Computed values

crystal & system & functional & remark & adsorption energy difference from the bare surface (positive if weaker) [eV] \\
\hline
CH$_3$C-precovered Ir(111) (6.2 CH$_3$C per nm²) with adsorbed Ir(CO)$_3$ & 1.61 nm² cell & optB88-vdW//rev-vdW-DF2 & the same calculation in rev-vdW-DF2 missed its lab check on clean surfaces; the clean surface's cell may differ in width & 0.70 \\
Ru(chd)(CO)3 adsorbed on Ru(10-15) precovered with 1.2 chd per nm² & 1.69 nm² cell, chd: 1,3-cyclohexadiene & rev-vdW-DF2 & this method missed its lab check on clean surfaces; an adsorbed state may be short-lived; it may split as it lands & 0.55 \\